Mo2Rh5Pt5 in C2/m by r²SCAN → reflectance (450 nm) 74 %, reflectance (550 nm) 75 %, reflectance (633 nm) 75 %, reflectance (650 nm) 75 %
WIr5Ga4 in P4/mmm by r²SCAN → reflectance (450 nm) 46 %, reflectance (550 nm) 52 %, reflectance (633 nm) 58 %, reflectance (650 nm) 58 %
TaW5 in C2/m by r²SCAN → reflectance (450 nm) 52 %, reflectance (550 nm) 54 %, reflectance (633 nm) 57 %, reflectance (650 nm) 57 %
Pt2Ag3Au3 in Immm by r²SCAN → reflectance (450 nm) 57 %, reflectance (550 nm) 60 %, reflectance (633 nm) 67 %, reflectance (650 nm) 69 %
La5YCu6 in Immm by r²SCAN → reflectance (450 nm) 52 %, reflectance (550 nm) 46 %, reflectance (633 nm) 50 %, reflectance (650 nm) 51 %
CaZr2N3 in Immm by r²SCAN → reflectance (450 nm) 25 %, reflectance (550 nm) 21 %, reflectance (633 nm) 19 %, reflectance (650 nm) 20 %
Ba3Pt3Sn in Cmcm by r²SCAN → reflectance (450 nm) 37 %, reflectance (550 nm) 47 %, reflectance (633 nm) 46 %, reflectance (650 nm) 46 %
Zr4AlGeC2 in P-6m2 by r²SCAN → reflectance (450 nm) 45 %, reflectance (550 nm) 46 %, reflectance (633 nm) 48 %, reflectance (650 nm) 49 %
ScPtGa in Pnma by r²SCAN → reflectance (450 nm) 45 %, reflectance (550 nm) 43 %, reflectance (633 nm) 45 %, reflectance (650 nm) 46 %
Pd2Cu5Ag2 in C2/m by r²SCAN → reflectance (450 nm) 54 %, reflectance (550 nm) 60 %, reflectance (633 nm) 65 %, reflectance (650 nm) 66 %
W12SiB6 in Im-3 by r²SCAN → reflectance (450 nm) 51 %, reflectance (550 nm) 53 %, reflectance (633 nm) 56 %, reflectance (650 nm) 56 %
La2InN in Cmcm by r²SCAN → reflectance (450 nm) 43 %, reflectance (550 nm) 54 %, reflectance (633 nm) 54 %, reflectance (650 nm) 54 %
La2Pd4AgGa3 in P-4m2 by r²SCAN → reflectance (450 nm) 47 %, reflectance (550 nm) 51 %, reflectance (633 nm) 58 %, reflectance (650 nm) 60 %
TaSeS in R3m by r2SCAN+rVV10 → reflectance (450 nm) 31 %, reflectance (550 nm) 28 %, reflectance (633 nm) 28 %, reflectance (650 nm) 28 %
PdCuAuAl in F-43m by r²SCAN → reflectance (450 nm) 45 %, reflectance (550 nm) 62 %, reflectance (633 nm) 82 %, reflectance (650 nm) 88 %
Nb14RuPd in Cmmm by r²SCAN → reflectance (450 nm) 58 %, reflectance (550 nm) 64 %, reflectance (633 nm) 67 %, reflectance (650 nm) 67 %